hybrid DFT (HSE06) gives Ti3In3Al2 (P-62m) (remark: doubtful: it includes the strain energy of another functional's geometry) an energy of formation of -0.24 eV per atom.
As measured, undoped CuGaSe2 (chalcopyrite, I-42d) has a band gap of 1.7 eV. hybrid DFT (HSE06) predicts that an O-for-Se substitution in chalcopyrite CuGaSe2 (1 of 20 replaced) has a calculated widest gap near the Fermi level of 1.333 eV and a calculated gap between filled and empty levels of 1.333 eV.
MACE-MPA-0 (machine-learned potential) gives ordered Hf0.6Ti0.4C (Immm) an energy of formation of -0.92 eV per atom.
DFT (r2SCAN) gives a (0001)-oriented N2 Zr3 surface (R-3c) (10.4 Å thick) a surface energy of 2.60 J/m².